- Sc2CoIn (P4/mmm): r2SCAN m(Sc) -0.16 μ_B, m(Co) 1.58 μ_B, m(In) 0.03 μ_B
- La2ScPd3Al4 (#115): r2SCAN lanthanum 5d density of states at the Fermi energy per eV per lanthanum atom 1.00, lanthanum 4f density of states at the Fermi energy per eV per lanthanum atom 0.11, scandium 3d density of states at the Fermi energy per eV per scandium atom 1.25, palladium 4d density of states at the Fermi energy per eV per palladium atom 0.25, aluminum 3p density of states at the Fermi energy per eV per aluminum atom 0.72